Si (Fd-3m), Ge_i at the 30° Shockley partial, Burgers vector 1/6⟨112⟩, line along ⟨110⟩, glide plane (111), core structure: glide set, with its core atoms paired along the line, one defect per 15.4 Å of line / DFT-r2SCAN (remark: not checked against measurements) / (+1/0) transition level above the bulk valence band maximum for the defect at the dislocation core: 0.30 eV / ε(+2/0) − E_VBM in the bulk: 0.42 eV
GaP (F-43m), zinc interstitial at the Ga-core Lomer edge dislocation, Burgers vector 1/2⟨110⟩, line along ⟨110⟩, glide plane (001), core structure: 5/7 ring, one defect per 15.4 Å of line / DFT-r2SCAN (remark: not checked against measurements; the crystal between the cell's cores is strongly sheared) / (+2/0) transition level above the bulk valence band maximum for the defect at the dislocation core: 0.76 eV / ε(+2/0) − E_VBM in the bulk: 0.95 eV
SiC (P63mc), interstitial Na at the C core of the basal 90° Shockley partial, 4H polytype, Burgers vector 1/3⟨1-100⟩, line along ⟨11-20⟩, glide plane (0001), core structure: glide set, with the single-period reconstruction, one defect per 12.3 Å of line / DFT-r2SCAN (remark: not checked against measurements) / (+1/0) transition level above the bulk valence band maximum for the defect at the dislocation core: 1.42 eV / (0/-1) transition level above the bulk valence band maximum for the defect at the dislocation core: 1.91 eV
GaN (P63mc), Cr on Ga's site at the threading edge (a-type) dislocation, Burgers vector 1/3⟨11-20⟩, line along [0001], glide plane (1-100), core structure: 8 ring, one defect per 10.4 Å of line / HSE06 on r²SCAN geometries (remark: not checked against measurements) / ε(0/-1) − E_VBM in the bulk: 3.01 eV
GaAs (F-43m), interstitial O at the As core of the vacancy-type Frank partial dislocation, Burgers vector 1/3⟨111⟩, line along ⟨110⟩, fault plane (111), lowest core structure found, one defect per 16.0 Å of line / DFT-r2SCAN (remark: not checked against measurements) / (+2/0) transition level above the bulk valence band maximum for the defect at the dislocation core: 0.23 eV
AlAs (F-43m), Si substituting for As at the Al core of a 90° Shockley partial, Burgers vector 1/6⟨112⟩, line along ⟨110⟩, glide plane (111), core structure: glide set, with the double-period reconstruction, one defect per 16.1 Å of line / HSE06 on r²SCAN geometries (remark: not checked against measurements; includes the potential of a charged line, which depends on the cell) / (+1/-1) transition level above the bulk valence band maximum for the defect at the dislocation core: 1.41 eV
AlSb (F-43m), Au_Al substitutional defect at a 90° Shockley partial with Al core, Burgers vector 1/6⟨112⟩, line along ⟨110⟩, glide plane (111), core structure: glide set, with the double-period reconstruction, one defect per 17.5 Å of line / DFT-r2SCAN (remark: not checked against measurements) / ε(+1/0) − E_VBM in the bulk: 0.03 eV / ε(0/-1) − E_VBM in the bulk: 0.32 eV / ε(-1/-2) − E_VBM in the bulk: 0.65 eV
BAs (F-43m), interstitial Li at the As core of the 30° Shockley partial, Burgers vector 1/6⟨112⟩, line along ⟨110⟩, glide plane (111), core structure: glide set, with its core atoms paired along the line, one defect per 13.5 Å of line / HSE06 on r²SCAN geometries (remark: not checked against measurements; includes the potential of a charged line, which depends on the cell) / (+1/-1) transition level above the bulk valence band maximum for the defect at the dislocation core: 0.53 eV
Ge (Fd-3m), Pt on Ge's site at the 90° Shockley partial, Burgers vector 1/6⟨112⟩, line along ⟨110⟩, glide plane (111), core structure: glide set, with the double-period reconstruction, one defect per 16.1 Å of line / DFT-r2SCAN (remark: not checked against measurements) / (0/-1) transition level above the bulk valence band maximum for the defect at the dislocation core: 0.14 eV / (-1/-2) transition level above the bulk valence band maximum for the defect at the dislocation core: 0.19 eV / ε(+1/0) − E_VBM in the bulk: 0.05 eV / ε(0/-1) − E_VBM in the bulk: 0.33 eV
InP (F-43m), interstitial Li at the P core of the 30° Shockley partial, Burgers vector 1/6⟨112⟩, line along ⟨110⟩, glide plane (111), core structure: glide set, with its core atoms paired along the line, one defect per 16.7 Å of line / DFT-r2SCAN (remark: not checked against measurements; includes the potential of a charged line, which depends on the cell) / (+1/-1) transition level above the bulk valence band maximum for the defect at the dislocation core: 0.56 eV
ZnO (P63mc), substitutional As on the O site at a pure-edge threading dislocation (b = a), Burgers vector 1/3⟨11-20⟩, line along [0001], glide plane (1-100), core structure: 8 ring, one defect per 10.4 Å of line / HSE06 on r²SCAN geometries (remark: not checked against measurements) / (+1/-1) transition level above the bulk valence band maximum for the defect at the dislocation core: 2.02 eV
AlN (P63mc), N interstitial at the (a+c)-type threading dislocation of mixed character, Burgers vector 1/3⟨11-23⟩, line along [0001], glide plane (1-100), lowest core structure found, one defect per 10.0 Å of line / DFT-r2SCAN (remark: not checked against measurements) / (+2/+1) transition level above the bulk valence band maximum for the defect at the dislocation core: 0.94 eV / (+1/0) transition level above the bulk valence band maximum for the defect at the dislocation core: 1.27 eV / (0/-1) transition level above the bulk valence band maximum for the defect at the dislocation core: 1.50 eV / (-1/-2) transition level above the bulk valence band maximum for the defect at the dislocation core: 3.27 eV / (-2/-3) transition level above the bulk valence band maximum for the defect at the dislocation core: 3.44 eV / ε(+1/0) − E_VBM in the bulk: 1.67 eV